We ran MACE-MPA-0 (machine-learned potential) on hexagonal Ca3AuAl3Si2 (#189) and found that its frequency of the lowest Γ-point optical mode (negative values denote imaginary frequencies) is 86.54 1/cm.
We ran PBEsol on NaBaAgGeSe4 (I-4) (on the lattice of NaBaAgSnSe4) and found that its frequency of the lowest Γ-point optical mode (negative values denote imaginary frequencies) is 32.29 1/cm.
When rhombohedral PbSn4Te5 (#166) is calculated with PET-OMat-S (machine-learned potential), the frequency of the lowest Γ-point optical mode (negative values denote imaginary frequencies) is -27.21 1/cm.
We ran rVV10 on hexagonal LuHBr2 (#194) and found that its frequency of the lowest Γ-point optical mode (negative values denote imaginary frequencies) is 16.75 1/cm.
We ran PET-OMat-S+D3(BJ) (machine-learned potential) on SrSnN2 (I-42d) and found that its frequency of the lowest Γ-point optical mode (negative values denote imaginary frequencies) is 117.4 1/cm.
We ran r2SCAN on rhombohedral ordered Mg0.8Hg0.2S (#160) and found that its frequency of the lowest Γ-point optical mode (negative values denote imaginary frequencies) is 27.28 1/cm, its κ_l,avg (300 K) is 6.134 W/mK, its lattice thermal conductivity perpendicular to the c axis at 300 K is 8.723 W/mK and its lattice thermal conductivity (κ_xx + κ_yy + κ_zz)/3 at 300 K with one isotope per element is 6.352 W/mK.
When rhombohedral ordered Ge0.4Sn0.6 (#160) (+3% biaxial strain in the (0001) plane) is calculated with r2SCAN, the frequency of the lowest Γ-point optical mode (negative values denote imaginary frequencies) is 31.15 1/cm.
We ran PBEsol on monoclinic MgZnPbSnS4 (#10) (+1.2% uniaxial strain along [010]) and found that its frequency of the lowest Γ-point optical mode (negative values denote imaginary frequencies) is 40.70 1/cm.